When AgW(PO$_4$)$_2$ (space group C2/m) is calculated with r²SCAN+U, the bulk over shear modulus is 1.56, the longitudinal sound speed is 4.01 km/s, the transverse sound speed is 2.35 km/s, the mean sound speed is 2.61 km/s, the Debye temperature is 320 K and the minimum lattice thermal conductivity is 0.82 W/(m K).

We ran r²SCAN+U on Na$_3$CoO$_3$ (space group P$\bar{1}$) and found that its bulk over shear modulus is 1.97, its longitudinal sound speed is 5.55 km/s, its transverse sound speed is 3.05 km/s, its mean sound speed is 3.40 km/s, its Debye temperature is 425 K and its minimum lattice thermal conductivity is 1.1 W/(m K).